DFT results

According to MACE-MPA-0 (machine-learned potential), V$_{2}$WO$_{8}$ (No. 35) (+0.5% biaxial strain in the (001) plane) has an atomic volume of 13 Å³ per atom.